{"formula": "tungsten monocarbide (WC)", "sg": "P-6m2", "case": "oxygen interstitial defect, most stable site, O next to 3 W and 6 C", "xc": "DFT (r2SCAN)", "vibrational energy ħω of O in the fixed host (lowest of three modes) [meV]": 53, "vibrational energy ħω of O in the fixed host (middle of three modes) [meV]": 115, "vibrational energy ħω of O in the fixed host (highest of three modes) [meV]": 115}
{"formula": "RhSi", "sg": "P213", "case": "off-center O on Si's site", "xc": "RPBE + defect scattering theory", "remark": "not checked against measurements; only the initial slope, as a whole at.% may add far less", "residual resistivity in the dilute limit [μΩ cm per at.%]": 486}
{"formula": "Bi in fcc Cu: grain-boundary diffusion, Σ9 (221)[1-10] symmetric tilt", "xc": "DFT-PBEsol", "remark": "the same calculation in r2SCAN missed its lab check", "energy of the substitutional Bi above the most stable state of Bi there [eV]": 0.47, "energy of the pair of substitutional Bi and a vacancy on Cu sites above the most stable state of Bi there [eV]": 0.00, "energy of the Bi interstitial or interstitialcy above the most stable state of Bi there [eV]": 1.13}
{"formula": "amorphous HfO2 with 6.7 OH per nm²", "case": "reaction O-H* + Hf(NEtMe)4 → O-Hf(NEtMe)3* + HNEtMe (Hf(NEtMe)4 = tetrakis(ethylmethylamido)hafnium) at a full inhibitor layer of aniline (bound by aniline + OH* → C6H6N* + H2O; 4.2 per nm²), less one molecule per cell,, 1.19 nm² cell", "xc": "r2SCAN+rVV10", "remark": "a surface atom is drawn up, over an unknown barrier; an unconfirmed saddle; one patch of a glass that a learned potential made", "Bader charge of the reacting O atom at the transition state [e]": -1.24, "Bader charge of the reacting H atom at the transition state [e]": 0.55, "Bader charge of the reacting Hf atom at the transition state [e]": 2.40, "Bader charge of the reacting N atom at the transition state [e]": -1.24}